When La3Mg3PtAu2 [P-62m] is calculated with r2SCAN, the average Bader volume per La atom is 24.4 Å^3, the average Bader volume per Mg atom is 9.0 Å^3, the average Bader volume per Pt atom is 46.0 Å^3 and the average Bader volume per Au atom is 38.6 Å^3.